Calculated properties

r2SCAN+D3(BJ) predicts that BaZn3Ga (I4mm) has a density of electronic states g(E) within roughly 0.4 eV on either side of the Fermi level of 0.520 states/eV per atom.
DFT-r2SCAN predicts that cubic SnIn$_7$Pt$_4$ (P$\bar{4}$3m) (remark: doubtful) has a density of electronic states g(E) within roughly 0.4 eV on either side of the Fermi level of 0.372 states/eV per atom and an energy of mixing ΔE$_{mix}$ (reference states: PtSn$_2$ and PtIn$_2$, both in space group Fm$\bar{3}$m) of -5.660 meV atom⁻¹.
r2SCAN+SOC gives tetragonal HgRh$_2$Nb (I4/mmm) ((001) plane strained biaxially by +2%) a volume per atom of 16 Å3/atom.
HSE06+BSE gives monoclinic InLuSi$_2$O$_7$ (C2) a refractive index at λ = 589 nm from the Bethe–Salpeter equation of 1.880.
DFT-r2SCAN predicts that monoclinic MnSbO$_2$I (P2$_1$/m) (remark: not the ground state; without LO-TO splitting) has a highest optical phonon frequency at Γ of 573 cm-1.
DFT-PBEsol gives tetragonal SnAl$_2$ZnAs$_4$ (I$\bar{4}$2m) a C$_{13}$ of 50.16 GPa, a C$_{33}$ of 97.46 GPa, a C$_{44}$ of 46.70 GPa, a Hill-averaged Poisson ratio of 0.272, a polycrystalline longitudinal sound velocity of 4.944 km s⁻¹ and a transverse acoustic velocity v$_T$ in polycrystalline form of 2.767 km s⁻¹.
DFT-r2SCAN gives cubic cobalt sulfarsenide (P2$_1$3) (constrained to the RhAsS lattice) a calculated E$_g$ of 1.0 eV. In experiments on unstrained CoAsS (cobaltite, Pca21), the band gap is 0.75 eV (298 K).
DFT-r2SCAN predicts that cubic Bi$_3$In$_4$Sb (P$\bar{4}$3m) has a crystal density of 6.652 g/cm³, a mean nearest-neighbour distance of 2.884 Å, an a-axis lattice constant of 6.706 Å, a mean nearest-neighbour (NN) distance of antimony for a coordination number of 4 of 2.864 Å and a mean nearest-neighbour (NN) distance of bismuth for a coordination number of 4 of 2.917 Å.
DFT-HSE06 predicts that Mo4GeSn3 (P-6m2) has an enthalpy of formation of 0.3 eV atom⁻¹.
DFT (LDA) gives rhombohedral ZnBa$_3$O$_4$ (R$\bar{3}$c) a volume per atom of 17 Å3/atom.
DFT-HSE06 gives cubic calcium fluoride (Fm$\bar{3}$m) a wavenumber of the lowest-lying optical phonon at the Brillouin zone centre (negative if imaginary) of 250.1 cm-1.
MACE-MPA-0 (machine-learned potential) gives V2Co3 (I4/mmm) a volume per atom of 11 Å3/atom.
SevenNet-0 (machine-learned potential) predicts that monoclinic Lu$_2$B$_2$O$_4$SeS (Cm) has a volume per atom of 18 Å3/atom.
HISS+SOC predicts that orthorhombic Ga$_3$In$_3$PAs$_5$ (Pmm2) has a calculated E$_g$ of 1.1 eV.
DFT (LDA) predicts that hexagonal RhCaP (P$\bar{6}$m2) has a wavenumber of the lowest-lying optical phonon at the Brillouin zone centre (negative if imaginary) of 156.2 cm-1.
PET-OMat-S (machine-learned potential) gives rhombohedral Cu$_2$PtLa (R3m) (constrained to the LaNiCu$_2$ lattice) a wavenumber of the lowest-lying optical phonon at the Brillouin zone centre (negative if imaginary) of 92.81 cm-1.